Formula; Case; Method; Remark; Gibbs free energy change for the reaction at 25 °C [kJ/mol]
the aqueous reaction H3PO4 + SiF3(OS(O)2(OH)) → SiF3(OP(O)(OH)2) + H2SO4; undissociated molecules at 1 mol/L in pure water, no explicit solvent; r2SCAN-D4/SMD//B3LYP-D4; checked against only a few measurements; -24.3